Calculated properties

Calculations on the Σ5 (310)[001] symmetric tilt grain boundary in rock-salt ZrN with DFT-PBEsol (remark: not checked against measurements) yield a grain boundary energy of 2.136 J/m².
Calculations on the Σ9 (771)/(-5-57)[1-10] asymmetric tilt grain boundary in diamond-cubic Si with DFT-r2SCAN (remark: not checked against measurements; a lower structure may exist; may depend on the cell's size) yield a grain boundary energy of 0.524 J/m² and an excess volume per area of 0.12 Å.
With DFT-r2SCAN, we obtain for the asymmetric Σ9 [1-10] (5 5 11)//(1 1 13) tilt boundary in face-centered cubic copper (remark: this method missed its lab check; may depend on the cell's size) a grain boundary energy of 0.684 J/m² and an excess volume per area of 0.15 Å.
Calculations on the asymmetrical tilt boundary (0 1 -1)/(-5 8 -3) in face-centered cubic iridium, tilt axis [111], misorientation 38.2° with DFT-PBEsol (remark: not checked against measurements) yield a grain boundary energy of 1.99 J/m².
Calculations on the (102) symmetric tilt boundary with tilt axis [010] in C11b MoSi2 with DFT-r2SCAN (remark: not checked against measurements; a lower structure may exist) yield a grain boundary energy of 2.026 J/m² and an excess volume per area of 0.41 Å.
Calculations on Ru (hcp) bicrystal with a (50-51) symmetric tilt boundary, rotation axis [1-210] with DFT-PBEsol (remark: the same calculation in r2SCAN missed its lab check) yield a grain boundary energy of 1.769 J/m².
Calculations on the asymmetric 81° grain boundary (4 -1 -3)/(2 -1 -15) in D023 Al3Zr with RPBE (remark: not checked against measurements) yield a grain boundary energy of 1.09 J/m².
With DFT-r2SCAN, we obtain for the β-Sn (111)[1-10] symmetric tilt grain boundary (remark: this method missed its lab check; r2SCAN puts another bulk phase lower) a grain boundary energy of 0.254 J/m² and an excess volume per area of 0.18 Å.
Calculations on the asymmetric tilt GB with tilt axis [110], misorientation angle 34.3° and boundary planes (-6 6 5) and (1 -1 -3) in CsCl-type RuAl with DFT-PBEsol (remark: not checked against measurements) yield a grain boundary energy of 1.8 J/m².
With DFT-PBEsol, we obtain for the Σ29 (730)[001] symmetric tilt grain boundary in bcc Fe (remark: the same calculation in r2SCAN missed its lab check; the boundary has opposed moments) a grain boundary energy of 2.078 J/m².
Calculations on the asymmetric 35.4° grain boundary (1 -4 1)/(-11 -4 5) (Σ27) in fcc Ag with DFT-PBEsol (remark: not checked against measurements) yield a grain boundary energy of 0.7 J/m².
With DFT-PBEsol, we obtain for the asymmetrical tilt boundary (0 1 -1)/(-5 8 -3) in face-centered cubic rhodium, tilt axis [111], misorientation 38.2° (remark: not checked against measurements) a grain boundary energy of 1.76 J/m².
Calculations on the (33-61) twin boundary in WC-type TaN with DFT-r2SCAN (remark: not checked against measurements) yield a grain boundary energy of 2.875 J/m² and an excess volume per area of 0.58 Å.
With DFT-PBEsol, we obtain for the Σ89 (850)[001] symmetric tilt grain boundary in fcc Al (remark: the same calculation in r2SCAN missed its lab check) a grain boundary energy of 0.541 J/m².
With DFT-HSE06, we obtain for the (110) twin interface in beta-Ga2O3 (remark: not checked against measurements; a lower structure may exist) a grain boundary energy of 1.172 J/m².
Calculations on the (30-35) twinning boundary in the WC-type phase of MoP with DFT-r2SCAN (remark: not checked against measurements) yield a grain boundary energy of 1.466 J/m² and an excess volume per area of 0.17 Å.
With DFT-PBEsol, we obtain for the Σ33(554) symmetric tilt grain boundary with a [1-10] tilt axis in BCC Nb (remark: the same calculation in r2SCAN missed its lab check) a grain boundary energy of 1.340 J/m².
With RPBE, we obtain for the Σ25 (534)[11-2] symmetric tilt grain boundary in CsCl-type NiAl (remark: not checked against measurements) a grain boundary energy of 0.972 J/m².
Calculations on the asymmetric Σ3 [1-10] tilt boundary with (22-1) and (001) boundary planes in IrAl with the CsCl structure with DFT-PBEsol (remark: not checked against measurements) yield a grain boundary energy of 1.038 J/m².
With RPBE, we obtain for the symmetric Σ57 (558) tilt boundary about [1-10] in bcc-Ta (remark: the same calculation in r2SCAN missed its lab check; may depend on the cell's size) a grain boundary energy of 0.988 J/m².
With DFT-r2SCAN, we obtain for the asymmetric 43.2° grain boundary (5 -8 4)/(-10 -2 1) (Σ35) in L12 Zr3Al (remark: not checked against measurements) a grain boundary energy of 1.01 J/m².
With DFT-r2SCAN, we obtain for the Σ3 (110)/(114)[1-10] asymmetric tilt grain boundary in rock-salt TaC (remark: not checked against measurements) a grain boundary energy of 1.518 J/m² and an excess volume per area of 0.10 Å.
With RPBE, we obtain for the Au (fcc) Sigma 21 (4-21)/[11-2] symmetric tilt grain boundary (remark: the same calculation in r2SCAN missed its lab check) a grain boundary energy of 0.296 J/m².
With DFT-PBEsol, we obtain for the asymmetric 48.9° grain boundary (1 -4 0)/(-10 -2 7) (Σ51) in L12 Al3Sc (remark: not checked against measurements) a grain boundary energy of 1.12 J/m².
With DFT-PBEsol, we obtain for the Σ7 (321)[-111] symmetric tilt grain boundary in fluorite CoSi2 (remark: not checked against measurements; may include another fault beside the boundary; a lower structure may exist) a grain boundary energy of 1.200 J/m².
With RPBE, we obtain for the (301)[010] symmetric tilt grain boundary in C11b WSi2 (remark: not checked against measurements) a grain boundary energy of 1.653 J/m².
Calculations on the (114)[1-10] symmetric tilt grain boundary in θ-CuAl2 with DFT-PBEsol (remark: not checked against measurements; sensitive to the k-points) yield a grain boundary energy of 0.240 J/m².
Calculations on the (31-42) twin boundary in A3 Ti with RPBE (remark: the same calculation in r2SCAN missed its lab check; may depend on the cell's size; the boundary is a wide layer) yield a grain boundary energy of 0.680 J/m².
With DFT-r2SCAN, we obtain for the Σ51 (551)[1-10] symmetric tilt grain boundary in rock-salt TiC (remark: not checked against measurements) a grain boundary energy of 1.848 J/m² and an excess volume per area of 0.23 Å.
Calculations on the Σ5 (001) twist grain boundary in fluorite NiSi2 with RPBE (remark: not checked against measurements; a lower structure may exist) yield a grain boundary energy of 0.860 J/m².
Calculations on the Σ3 (111)[1-10] symmetric tilt grain boundary in bcc Mo with DFT-PBEsol (remark: the same calculation in r2SCAN missed its lab check) yield a grain boundary energy of 1.957 J/m².
With DFT-r2SCAN, we obtain for the Σ7 (111) twist grain boundary in rock-salt TiN (remark: not checked against measurements) a grain boundary energy of 1.746 J/m² and an excess volume per area of 0.23 Å.